Simulation summary

Compound & Space group & System & Theory & Remark & Result \\
\hline
wurtzite Al0.67Sc0.33N containing 16.7 at.% gallium relative to total cations & - & (0001) film, εxx = εyy = +1%, single SQS cell (Al24Sc16Ga8N48), single ferroelectric domain & DFT (LDA) & not checked against measurements & piezoelectric stress constant e33 3.02 C/m2; piezoelectric stress constant e31 -0.76 C/m2; piezoelectric stress constant e15 -0.21 C/m2; thin-film piezoelectric stress constant e31,f (clamped) -3.09 C/m2 \\
Ru(0001) surface with a 1/4 ML p(2×2) oxygen adlayer in hcp hollow sites & - & Mo atom (bonded to 2 O and 2 Cl, and to O of the surface) of intact adsorbed MoO2Cl2, areal coverage of 0.99 per square nanometer & PBEsol ΔSCF on r²SCAN+rVV10 geometries & its lab check passed, but had no case like this; its calibration, in a metal, may not carry over; at best metastable, as a reacted form is lower; about the mean of a spin-split line; less sure for a transition metal in a compound & Mo 3d5/2 core-level binding energy (CLBE, Fermi-level reference, aligned to one measured peak) 229.30 eV \\
α-quartz SiO2 & P3221 & C on Si's site next to F on O's site, in its lowest form at each charge & DD-r²SCAN & its two charges lie on unlike sites or axes; not checked against measurements & (+/0) defect level above the top of the valence band 6.67 eV; pressure coefficient of the (+1/0) transition level relative to the valence band maximum 99 meV/GPa; d[EC − ε(+1/0)]/dP 30 meV/GPa \\
low-density amorphous InGaZnO4 (5.53 g/cm³) & - & hydroxyl's H at interstitial H (charge +1) & DFT (r2SCAN) & such values missed their lab check, which had only other elements; a learned potential made the glass; some sites aren't minima in HSE06; some sites include a lasting rearrangement of the glass & arithmetic mean of the ²H C_Q magnitudes at the 5 sites where the O carrying the H is bound to 2 In and 1 Zn 0.246 MHz; size of the quadrupole coupling C_Q of ²H (mean over the 3 sites where its O is bonded to 3 In) 0.255 MHz; arithmetic mean of the ²H C_Q magnitudes at the 4 sites where the O carrying the H is bound to 1 In and 1 Ga 0.235 MHz; size of the quadrupole coupling C_Q of ²H (mean over the 3 sites where its O is bonded to 1 In, 1 Ga and 1 Zn) 0.237 MHz \\
anatase TiO2 & I4_1/amd & interstitial H atom, most favourable atomic arrangement for each defect charge & hybrid DFT (HSE06) & not checked against measurements & lowest principal value of the force dipole tensor at defect charge q = +1, Fermi level at the top of the valence band (positive when it dilates the crystal) 2.4 eV; intermediate principal component of the defect elastic dipole in charge state +1, Fermi energy at the valence-band maximum, positive for a defect that expands the host 3.7 eV; P1 in the +1 charge state for EF = Ev (elastic dipole principal values ordered P1 ≥ P2 ≥ P3, positive for dilatation of the crystal) 4.9 eV \\
4H-SiC & P6_3mc & Fe atom occupying a C lattice site, 4H, C k site, charge state +2, 2 unpaired electrons, off-site Fe, free-carrier scattering neglected, defect concentration 1×10²⁰ cm⁻³, directionally averaged & PBEsol (partly with r²SCAN force constants) + T-matrix and Boltzmann transport & the same calculation in r2SCAN missed its lab check on dopants that give free carriers; leaves out scattering by the defect's spin or reorientation; may not be converged in the phonon mesh; from a small supercell, whose images affect the defect strongly; rough, as it relaxed to another structure than r2SCAN's; that move may be an artifact of one k-point; sensitive to a small gap between the defect's levels & lattice thermal conductivity κL at 300 K in the mass-only approximation for defect scattering 229 W m-1 K-1 \\
β-Si3N4 & P6_3/m & Nb atom occupying a Si lattice site, spin-polarized, total moment 0 μB at charge state -3 and 1 μB at charge state -4, not the lowest-energy structure but a metastable one at charge state -3 & DD-r²SCAN & one charge is never the lowest (negative U); an unsure charge correction & (3-/4-) defect level above the top of the valence band 5.49 eV; (3-/4-) defect level below the bottom of the conduction band 1.46 eV \\
amorphous In-Ga-Zn oxide (In:Ga:Zn = 5:1:6) & - & O atom (neighbours Zn at 1.91 Å (which has 4 O), Zn at 1.91 Å (4 O), In at 2.04 Å (5 O)), defect-free, quenched sample 3 & r²SCAN ΔSCF & not checked against measurements; a learned potential made the glass & ΔEB(O 1s) with respect to the pristine-film O average -0.02 eV \\
HfZrO4 & P21 & As on O's site, an ordered alloy, on the 2a site with 2 Zr + 1 Hf + 1 O neighbours at a mean 2.21 Å & r²SCAN with HSE06 band edges & a charge may not be stable; the host's gap may be too narrow; this method missed its lab check & (+/0) defect level above the top of the valence band 3.13 eV; (+/0) defect level below the bottom of the conduction band 2.58 eV; (0/-) defect level above the top of the valence band 3.29 eV; (0/-) defect level below the bottom of the conduction band 2.42 eV \\
amorphous Ga2O3 & - & O atom (bonded to 3 Ga; 3.24 Å from the defect) at an O vacancy holding one H (charge -1; as H on metal; the missing O was bonded to 3 Ga; nearest metals Ga at 1.7 Å, Ga at 1.9 Å, Ga at 2.2 Å, Ga at 2.7 Å and Ga at 3.2 Å) & DFT (r2SCAN) & not checked against measurements; a learned potential made the glass; metals trap two of the electrons, and in HSE06 such forms are almost never as stable as charge +1; without the cell's charged background, about 0.2 eV higher per unit of positive charge; with the core hole its sign may differ & O 1s XPS binding energy shift (initial-state approximation) referenced to the mean of all O sites in the defect-free film 0.28 eV; O 1s binding energy shift without final-state effects, relative to the same atom in the absence of the defect 0.15 eV \\
amorphous HfO2 with 6.7 OH per 100 Å² of surface & - & HfI4 adsorbed on a full inhibitor layer of (dimethylamino)trimethylsilane (bound by SiMe3(NMe2) + H* → SiC3H9* + C2H7N; 2.5 per nm²), less one molecule per cell,, simulation cell cross-section 1.19 nm² & r²SCAN+rVV10 & not checked against measurements; includes a rearrangement of the surface; it binds more strongly between the inhibitors; one patch of a glass that a learned potential made & E_ads of the molecule (negative = bound) -1.38 eV \\
diamond cubic Si & - & monovacancy neighboring In at a substitutional site, most favourable atomic arrangement for each defect charge & DD-r²SCAN & - & lowest principal value of the force dipole tensor at defect charge q = +1, Fermi level at the top of the valence band (positive when it dilates the crystal) -15.0 eV; intermediate principal component of the defect elastic dipole in charge state +1, Fermi energy at the valence-band maximum, positive for a defect that expands the host -3.0 eV; P1 in the +1 charge state for EF = Ev (elastic dipole principal values ordered P1 ≥ P2 ≥ P3, positive for dilatation of the crystal) -3.0 eV \\